- Co2MoVP4 (P-6m2), +1.5% uniaxial strain along [0001]: rSCAN DOS near EF (about ±0.2 eV) 0.401 states/eV per atom
- Pd3Ag3Sn2 (Pmm2), -1.6% biaxial strain in the (100) plane: DFT-PBEsol DOS near EF (about ±0.2 eV) 0.389 states/eV per atom, E_strain 5.091 meV atom⁻¹, mean in-plane stress (negative in compression) -3.328 GPa
- PtCuSn2 (P-3m1): DFT-PBE DOS near EF (about ±0.2 eV) 0.365 states/eV per atom, mean Fermi velocity ⟨vF⟩ 9.083 10⁵ m/s
- CaCu5-type YCu5 (P6/mmm): DFT-PBE DOS near EF (about ±0.2 eV) 0.569 states/eV per atom
- PbSi3C3Sn (P3m1), at the lattice parameters of GeSi3C3Sn: r²SCAN+rVV10 DOS near EF (about ±0.2 eV) 0.247 states/eV per atom
- SrAl2Si2 (P-3m1), uniaxial [0001] strain of +1%: DFT-PBEsol DOS near EF (about ±0.2 eV) 0.146 states/eV per atom, E_strain 0.609 meV atom⁻¹, uniaxial stress (+ tensile, − compressive) 0.906 GPa
- ZrNbN2 (P4/mmm): DFT-r2SCAN DOS near EF (about ±0.2 eV) 0.437 states/eV per atom
- Cd3Al (P4/mmm), at the lattice parameters of Ga3Al: DFT (LDA) DOS near EF (about ±0.2 eV) 0.350 states/eV per atom